LAK with a full core hole on r²SCAN geometries predicts that an O atom (neighbours Ga at 1.86 Å (which has 4 O), Ga at 1.88 Å (4 O), In at 2.16 Å (5 O)) in amorphous InGaZnO4 of low density (4.75 g/cm³) (defect-free, quenched sample 2, 1 eV broadening, energy scale calibrated to ZnO's measured peak) (remark: not checked against measurements; a learned potential made the glass) has a peak cross-section of the O K-edge absorption (1st of 2 peaks) of 1.30 Mb and a peak cross-section of the O K-edge absorption (2nd of 2 peaks) of 0.75 Mb.
r²SCAN predicts that a Si dangling bond (backed by two Si and one Ge, a model of the Pb1 centre) near the interface of SiO2 on Si0.75Ge0.25(001) strained to Si (1.0 Å into the Si0.75Ge0.25 from interface 1, total charge 0, reaction: Si-H + HF → Si-F + H2) (remark: one path at one site in one model; the products have a lower arrangement; not checked against measurements) has an energy of the final state relative to the neutral passivated site alone and HF in the gas of -0.10 eV.
B2GP-PLYP-D3(BJ)//ωB97X-D3(BJ) gives dissociative electron attachment to gas-phase CH3F yielding F⁻ and CH3 (remark: not checked against measurements) a thermochemical threshold energy at 0 K of 1.26 eV.
optB88-vdW//rev-vdW-DF2 gives the reaction MoO(NH3)Cl2* → MoOCl2* + NH3* on Mo/N-terminated β-Mo2N(001) (remark: this method puts whole depositions too far uphill; the program warned about an electronic state) a reaction energy (each species adsorbed separately) of -0.03 eV.
HSE06 ΔSCF on r²SCAN+rVV10 geometries gives a surface As atom (bonded to 3 Ga, and to Zn of the adsorbate; 0.2 Å below the adsorbate-free surface's top heavy atom) beside reacted ZnEt2 (split into C2H5Zn (on As) and C2H5 (on Ga)) on clean GaAs(110) surface (adsorbed at an areal density of 0.74/nm²) (remark: its lab check passed, but had no case like this; its calibration, in a metal, may not carry over; other products may be lower) a core-level As 3d5/2 binding energy (from the vacuum level of the adsorbate-free surface, calibrated to one measured line) of 45.82 eV.
r²SCAN+rVV10//rev-vdW-DF2 predicts that the reaction MoOF4* + Si* → MoOF3* + SiF* on Mo(110) (remark: the same calculation in rev-vdW-DF2 missed its lab check; the saddle is mainly another motion than the bond's breaking) has an activation barrier from the separately adsorbed reactants of 0.52 eV.
r²SCAN-D4//ωB97X-D3(BJ) predicts that e + SiCl2(AsH3) → SiCl(AsH3)⁻ + Cl (gas-phase dissociative attachment, rearranged anion) (remark: not checked against measurements) has a thermochemical threshold energy at 0 K of 1.02 eV.
r²SCAN+rVV10 gives isopropoxodimethylaluminium adsorbed on a full inhibitor layer of aniline (bound by aniline + OH* → C6H6N* + H2O; 4.5 per nm²), less one molecule per cell, on amorphous Al2O3 with 7.2 OH/nm² (surface cell area 1.11 nm²) (remark: not checked against measurements; one patch of a glass that a learned potential made; the slab has a lower form) a molecular adsorption energy (negative if bound) of -1.04 eV.
PBEsol ΔSCF on r²SCAN+rVV10 geometries gives an I atom (in I2Ti; bonded to Ti, and to Ir of the surface; one of 2 alike) of reacted TiI4 (split into I2Ti (on Ir) and 2 × I (on Ir)) on adsorbate-free Ir(111) (adsorbed at an areal density of 0.98/nm²) (remark: not checked against measurements; other products may be lower) a core-level I 3d5/2 binding-energy shift (relative to I bonded to Ti in gaseous titanium tetraiodide, after adding the adsorbate-free surface's work function) of -0.98 eV.
scalar-relativistic PBE0 gives an isolated system of one neutral cobalt atom and one neutral mercury atom (energy: CM frame, scattering: classical, potential: repulsive part, state: lowest found) (remark: not checked against measurements) a momentum-transfer cross section (at 100 eV) of 4.64 Å², a momentum-transfer cross section (at 300 eV) of 2.90 Å², a momentum-transfer cross section (at 1000 eV) of 1.63 Å² and a momentum-transfer cross section (at 3000 eV) of 0.913 Å².
r²SCAN+rVV10 gives a surface N atom (bonded to H and 3 Al; level with the adsorbate-free surface's top heavy atom) beside reacted MeOH (split into CH3O (on Al) and H (on N)) on clean AlN(10-10) surface (adsorbed at an areal density of 1.08/nm²) (remark: other products may be lower) a bond length N-H of 1.02 Å, a shortest bond length N-Al of 1.88 Å and a longest bond length N-Al of 1.92 Å.
r²SCAN gives a free-standing (110) slab, 1.75 nm thick, of Au in Fm-3m (thickness 12 ML, temperature 300 K, current direction [1-10]) (remark: not checked against measurements) a ballistic conductance per width of 20.5 G₀/nm, a ballistic conductance per cross-sectional area of 0.909 ×10¹⁵ S/m², a ratio to the bulk's ballistic conductance per area of 1.01 and a ratio to the bulk's conductivity (at the same constant relaxation time) of 0.940.
rev-vdW-DF2 gives the reaction cyclo[C(CH2CH3)CH2CH2CHCH]* → EtCpH* + H* on Al/Ir-terminated IrAl(110) (EtCpH: 1-ethylcyclopentadiene) (remark: not checked against measurements) a reaction energy (each species adsorbed separately) of -0.65 eV.
TASK predicts that Pd5MgP in P4/mmm (remark: not checked against measurements) has a product ρλ of resistivity and mean free path (constant mean free path, along a) of 21.4 ×10⁻¹⁶ Ω m², a product ρλ of resistivity and mean free path (constant mean free path, along c) of 13.8 ×10⁻¹⁶ Ω m² and a product ρλ of resistivity and mean free path (constant mean free path, averaged over directions) of 18.1 ×10⁻¹⁶ Ω m².
DD-r²SCAN gives a N-vacancy complex in diamond-cubic Ge (spin-polarized, total moment 1 μB at charge state -2 and 0 μB at charge state -3) (remark: depends on the cell's size) a mass-weighted displacement ΔQ between the charge states (-2/-3) of 2.52 amu^½ Å and a largest displacement of an atom between the charge states (-2/-3) of 0.12 Å.
transition-state theory on optB88-vdW//r²SCAN+rVV10 predicts that the reaction O-H* + HfCl4 → O-HfCl3* + HCl at a full inhibitor layer of methanesulfonic acid (bound by MeSO3H + OH* → CH3SO3* + H2O; 3.4 per nm²) on amorphous SiO2 with 4.1 OH/nm² (1.45 nm² surface unit cell, gas-phase pressure of 10 Pa) (remark: not checked against measurements; one patch of a glass that a learned potential made; the slab has a lower form; with estimated vibrations) has a log10 of the net rate per site in s⁻¹, ignoring competing reactions (150 °C) of -5.3, a log10 of the net rate per site in s⁻¹, ignoring competing reactions (250 °C) of -4.2 and a log10 of the net rate per site in s⁻¹, ignoring competing reactions (350 °C) of -3.7.
r²SCAN on HSE06 geometries predicts that a pair made of a Ga-on-In substitution and a vacancy on the In sublattice in c-In2O3 (charge 0, spin 1/2, on the In site with 6 O at a mean 2.19 Å and the In site with 6 O at a mean 2.19 Å, about C1 symmetry, nucleus: In with 6 O at 2.10 to 2.47 Å, 3.33 Å from the atom with the most spin) has a quadrupole coupling eQVzz/h of ¹¹⁵In of 269 MHz and a net spin on the atom (in its Voronoi cell) of -0.001 electrons.
RPBE on rescaled r²SCAN geometries gives a free-standing (111) slab, 0.62 nm thick, of Cu in Fm-3m (thickness: 3 atomic layers, adsorbate: N (ordered, top side only), coverage: 9 atoms/nm²) a density of states at the Fermi level (per atom of the conductor) of 0.492 states/(eV atom).
r²SCAN ΔSCF on HSE06 geometries gives an Al atom (bonded to 4 O at 1.75 to 1.83 Å; 4.8 Å into the amorphous Al2O3 from the interface at the Ga face (0001) of Al0.25Ga0.75N) in a stack of Al2O3/Al0.25Ga0.75N(0001) stack (remark: atoms' shifts narrowly missed their lab check; one small model of the interface; the glass has partly ordered; the frozen core made Al's shifts 12% off in test molecules; includes this model's interface dipole) a core-level Al 2p binding-energy shift (relative to the mean line inside the Al0.25Ga0.75N) of 1.60 eV.
r²SCAN gives a Ge-on-Si substitution in beta-Si3N4 (neutral charge state) an on-site force constant of Ge (softest direction) of 31.3 eV/Å², an on-site force constant of Ge (intermediate direction) of 34.4 eV/Å² and an on-site force constant of Ge (stiffest direction) of 38.2 eV/Å².
optB88-vdW//rev-vdW-DF2 predicts that the elementary step RuO(CH2CHCH2)* + * → RuO* + CH2CHCH2* on Ru(0001) (remark: the same calculation in rev-vdW-DF2 missed its lab check) has an activation barrier from the adsorbed reactant of 0.73 eV.
r²SCAN+rVV10 predicts that the polar Pca2₁ phase of ZrO2 with 9.38 cat.% Zn and compensating vacancies on 4.69% of O sites (σ = 0, single SQS configuration, Zr29Zn3O61) (remark: not checked against measurements) has a mean optical permittivity of 4.91.
r²SCAN+rVV10 gives the polar Pca2₁ phase of HfO2 with 6.25 cat.% Er and compensating vacancies on 1.56% of O sites ((111) epitaxial film, +2% biaxial strain, alloy modeled by one Hf30Er2O63 SQS) a volume per cation site of 34.22 Å³, a mean polar displacement of the anions from their fluorite sites of 0.250 Å and a mean in-plane stress (positive if tensile) of 6.7 GPa.
CCSD(T)//ωB97X-D3(BJ) gives H⁻ formation from gaseous SbH2(NH2) by electron-induced ion-pair dissociation, leaving SbH(NH2)⁺ (remark: not checked against measurements) a thermochemical threshold energy at 0 K of 9.16 eV.
r²SCAN gives wurtzite ZnO doped with Al (12.5% of cation sites), charge-compensated by cation vacancies (6.25% of cation sites) (fully relaxed, single Zn39Al6O48 SQS, single domain) (remark: not checked against measurements) an elastic constant C11 of 189 GPa, an elastic constant C12 of 108 GPa, an elastic constant C13 of 93 GPa, an elastic constant C33 of 189 GPa and an elastic constant C44 of 39 GPa.
PBEsol ΔSCF on HSE06 geometries gives an N atom (bonded to 4 Ga at 1.94 to 1.96 Å; 6.1 Å into the GaN from the interface at the N face (000-1) of GaN) in a stack of Al0.5Ga0.5N coherently grown on (0001)-oriented GaN (remark: atoms' shifts narrowly missed their lab check; one small model of the interface; the alloy is an ordered stand-in) a core-level N 1s binding-energy shift (relative to the mean line inside the GaN) of 0.00 eV, an initial-state part of the N 1s shift (relative to the mean line inside the GaN) of 0.00 eV and a final-state (screening) part of the N 1s shift (relative to the mean line inside the GaN) of 0.00 eV.
harmonic transition-state theory on RPBE//rev-vdW-DF2 gives hydrogen transfer from adsorbed CHCHCHCHCH to the Si-terminated (10-11) surface of hexagonal MoSi2 to form adsorbed CHCHCHCCH a log10 of the forward rate constant in s⁻¹ (200 °C) of 3.6, a log10 of the forward rate constant in s⁻¹ (300 °C) of 5.3, a log10 of the forward rate constant in s⁻¹ (400 °C) of 6.4 and a log10 of the backward rate constant in s⁻¹ (300 °C, per site at unit coverages) of 5.4.
r²SCAN+rVV10//rev-vdW-DF2 gives the reaction TiCpCl3(g) + 3/2 [AlI3]2(g) + 9/2 H2(g) → TiAl(s) + AlCp(g) + AlCl3(g) + 9 HI(g) (remark: this method missed its lab check, putting depositions too far uphill) an electronic reaction energy of 12.35 eV, a reaction free energy with each gas at 1 bar (200 °C) of 9.06 eV, a reaction free energy with each gas at 1 bar (300 °C) of 8.46 eV and a reaction free energy with each gas at 1 bar (400 °C) of 7.87 eV.
rev-vdW-DF2 predicts that the reaction CH3N(CH)CH2CH2N(CH3)CH3* → CH3N(C)CH2CH2N(CH3)CH3* + H* on Al/Ni-terminated NiAl(110) (remark: this method missed its lab check) has an activation barrier from the adsorbed reactant of 0.76 eV.
r²SCAN predicts that Ta in an interstitial position in c-BN (remark: the guest may have taken a host atom's site) has a distance from the Ta atom to its nearest neighbour, N (charge +5) of 1.84 Å and a distance from the Ta atom to its nearest neighbour, N (charge +4) of 1.84 Å.
B2GP-PLYP-D3(BJ)//ωB97X-D3(BJ) gives gaseous TeH (name: tellurium monohydride) an adiabatic electron affinity of 1.94 eV.
LDA on r²SCAN+rVV10 geometries predicts that a free-standing (112) slab of tetragonal (P42/nmc) ZrO2 with 8 cation layers (orientation given for a 3.6 × 3.6 × 5.2 Å bulk cell, uncapped film at its equilibrium in-plane lattice constants, areas referred to the as-cut film) (remark: not checked against measurements) has an energy of the crystal that it was cut from relative to the bulk monoclinic (P21/c) phase of 54.7 meV per cation.